Q: What does r2SCAN+rVV10 give for FrGdSe4 in P4/nbm, #125?
A: The mean Bader basin volume (Fr) is 42.8 Å³, the mean Bader basin volume (Gd) is 17.1 Å³ and the mean Bader basin volume (Se) is 29.9 Å³.

Q: What does r2SCAN+U+rVV10 give for Na2CrSnBr6 in P1?
A: The mean Bader basin volume (Na) is 9.6 Å³, the mean Bader basin volume (Cr) is 12.8 Å³, the mean Bader basin volume (Sn) is 23.6 Å³ and the mean Bader basin volume (Br) is 38.8 Å³.

Q: What does r²SCAN give for La2MgAu3Al4 in P-4m2?
A: The mean Bader basin volume (La) is 23.0 Å³, the mean Bader basin volume (Mg) is 7.0 Å³, the mean Bader basin volume (Au) is 34.9 Å³ and the mean Bader basin volume (Al) is 13.8 Å³.

Q: What does r²SCAN give for NiRu2Pt in Pmm2, #25?
A: The mean Bader basin volume (Ni) is 10.3 Å³, the mean Bader basin volume (Ru) is 13.4 Å³ and the mean Bader basin volume (Pt) is 16.1 Å³.

Task: estimate the r2SCAN+rVV10 result for K2CeMgS4 in P2/m, #10.
Answer: mean Bader basin volume (K) 20.6 Å³, mean Bader basin volume (Ce) 18.3 Å³, mean Bader basin volume (Mg) 6.2 Å³ and mean Bader basin volume (S) 33.0 Å³

Q: What does r²SCAN give for RaPdO2 in Cmcm, #63?
A: The mean Bader basin volume (Ra) is 28.5 Å³, the mean Bader basin volume (Pd) is 18.1 Å³ and the mean Bader basin volume (O) is 14.0 Å³.

Task: estimate the r²SCAN result for Y2NiIr4Si3 in P-4m2, #115.
Answer: mean Bader basin volume (Y) 14.2 Å³, mean Bader basin volume (Ni) 12.0 Å³, mean Bader basin volume (Ir) 23.2 Å³ and mean Bader basin volume (Si) 10.4 Å³

Task: estimate the r²SCAN result for Pd9AgAl2 in P4/mmm, #123.
Answer: mean Bader basin volume (Pd) 16.5 Å³, mean Bader basin volume (Ag) 15.0 Å³ and mean Bader basin volume (Al) 7.0 Å³